Computed values

LDA gives the TaCo5(100) surface in Cmmm (7.1-Å-thick slab) (remark: doubtful: it includes the strain energy of another functional's geometry) a surface formation energy of 3.69 J m⁻².
PBEsol gives the Ti5MoMn6(001) surface in Immm (6.2-Å-thick slab) a surface formation energy of 2.86 J m⁻².
PBEsol predicts that the La2Ni2In(100) surface in P4/mbm (3.8-Å-thick slab) has a surface formation energy of 1.09 J m⁻².
r2SCAN+D3(BJ)+SOC predicts that the (100) surface of BaCaSb in P4/nmm (9.9 Å film) has a surface formation energy of 0.55 J m⁻².
r2SCAN gives the (100) surface of Hf2Nb3TiC6 in C2/m (4.8 Å film) a surface formation energy of 3.70 J m⁻².
HSE06 gives the Ag2Cu(101) surface in P4/nmm (8.2-Å-thick slab) (remark: doubtful: it includes the strain energy of another functional's geometry) a surface formation energy of 0.99 J m⁻².
r2SCAN+rVV10 gives the MgNiP(100) surface in P4/nmm (9.4-Å-thick slab) a surface formation energy of 1.36 J m⁻².
r2SCAN+D4 gives the B8 aluminium phosphide(11-20) surface (5.4-Å-thick slab) (remark: doubtful: it includes the strain energy of another functional's geometry) a surface formation energy of 1.30 J m⁻².
r2SCAN+SOC predicts that the Sc2RhPd(110) surface in P4/mmm (9.0-Å-thick slab) (remark: doubtful: it includes the strain energy of another functional's geometry) has a surface formation energy of 1.45 J m⁻².
r2SCAN+SOC predicts that the Sr2PdAg(010) surface in P21/m (6.9-Å-thick slab) (remark: doubtful: it includes the strain energy of another functional's geometry) has a surface formation energy of 0.69 J m⁻².
r2SCAN gives the (110) surface of V3Ni2 in I4/mmm (7.0 Å film) a surface formation energy of 2.93 J m⁻².
r2SCAN gives the ScNb2B6(10-10) surface in P6/mmm (9.3-Å-thick slab) a surface formation energy of 3.67 J m⁻².
r2SCAN predicts that the (110) surface of Rb2KOCl in Cmcm (7.9 Å film) has a surface formation energy of 0.27 J m⁻².
PBEsol gives the ilmenite-type zinc metastannate(0001) surface in R-3 (4.7-Å-thick slab) a surface formation energy of 0.45 J m⁻².
r2SCAN gives the VCoSi(11-20) surface in P63mc (5.8-Å-thick slab) a surface formation energy of 2.80 J m⁻².
PBEsol predicts that the GaAl4P2Sb3(010) surface in Cm (4.2-Å-thick slab) has a surface formation energy of 0.57 J m⁻².
MS-PBEl predicts that the (11-20) surface of wurtzite CdO in P63mc (14.5 Å film) (remark: doubtful: it includes the strain energy of another functional's geometry) has a surface formation energy of 0.74 J m⁻². Experiment gives CdO (Fm-3m) a mean surface energy of 0.5 J/m² (rough surface enthalpy from heat of dissolution of powder, heat of solution calorimetry).
HSE06 predicts that the Ti5ZnGa2(100) surface in I4/mmm (4.0-Å-thick slab) (remark: doubtful: it includes the strain energy of another functional's geometry) has a surface formation energy of 1.72 J m⁻².
HISS gives the Mg4Pd5Au(101) surface in P4/mmm (12.6-Å-thick slab) (remark: doubtful: it includes the strain energy of another functional's geometry) a surface formation energy of 1.39 J m⁻².
PBEsol gives the LaAg3Sb2(10-10) surface in P-3m1 (4.0-Å-thick slab) a surface formation energy of 0.99 J m⁻².
SCAN predicts that the LiAuS2(100) surface in C2/m (16.8-Å-thick slab) (remark: doubtful: it includes the strain energy of another functional's geometry) has a surface formation energy of 0.24 J m⁻².
r2SCAN gives a (110)-oriented surface of titanium(II) sulfide (TiS) in I41md (11.3-Å-thick slab) a surface formation energy of 1.54 J m⁻².
PBEsol predicts that the (100) surface of Fr2WOCl5 in I4mm (10.7 Å film) has a surface formation energy of 0.10 J m⁻².
r2SCAN predicts that the In4GaP4As(100) surface in Imm2 (4.1-Å-thick slab) has a surface formation energy of 0.57 J m⁻².